Calculated properties

AgCuAl2S4 in I-42m (+1.5% biaxial strain in the (001) plane, other dimensions held) was studied in SCAN, where its mh* (harmonic average over directions) equals 0.757 m0. Within PBEsol, Sn2MgO3 in Pmn21, no. 31 (-1% (001) biaxial strain) is found to have a mh* (harmonic average over directions) of 0.418 m0, a median optical transition energy of 3.323 eV, an E_strain of 0.857 meV atom⁻¹ and an average in-plane stress (tensile positive) of -0.638 GPa. Within PBEsol, YLuTa2N4O2 in Fmm2, no. 42 is found to have a mh* (harmonic average over directions) of 0.304 m0 and a median optical transition energy of 4.386 eV. Within r2SCAN, Zn2Pb2SSe2Te in Amm2 (remark: doubtful) is found to have a mh* (harmonic average over directions) of 0.557 m0. Within r2SCAN+D3(BJ), C8H12S4 in P-1, no. 2 is found to have a mh* (harmonic average over directions) of 2.006 m0. CaSbAsO6 in P312, no. 149 was studied in vdW-DF (remark: doubtful), where its mh* (harmonic average over directions) equals 3.735 m0. CsPbH in P21/m was studied in LMBJ, where its mh* (harmonic average over directions) equals 1.618 m0. Within HLE16, KAg3HgC6N6 in P312, no. 149 is found to have a mh* (harmonic average over directions) of 1.635 m0. Cd4SnSiO8 in P3m1, no. 156 was studied in r2SCAN, where its mh* (harmonic average over directions) equals 1.505 m0. CsRbTeSe in P3m1, no. 156 was studied in PBEsol (remark: doubtful), where its mh* (harmonic average over directions) equals 1.338 m0. Within WC, a 2D sheet of WMoS3Se (uniaxial strain of +1% in the sheet plane, transverse to the shortest primitive vector) (remark: doubtful) is found to have a mh* (harmonic average over directions) of 3.042 m0. Within mBEEF, Kr in Fm-3m, no. 225 (+2% (111) biaxial strain) (remark: doubtful) is found to have a mh* (harmonic average over directions) of 3.034 m0.